Calculated properties

According to r²SCAN, the B_Si–B_Si complex in α-quartz silica [P3221, no. 154] (charge -1, C1 symmetry, local vibrational mode: the 2nd highest of 3, shared by the defect's B and B, in a phonon gap) (remark: may lie within the host's longitudinal optical band) has an angle of the motion from the c axis (for the defect's B with the longer distance to its nearest O) of 59 degrees.

According to vdW-DF2, MeSH adsorbed on bare Ir(111) (coverage 0.98 per nm², intact) has a shortest bond from adsorbate S to surface Ir of 2.42 Å.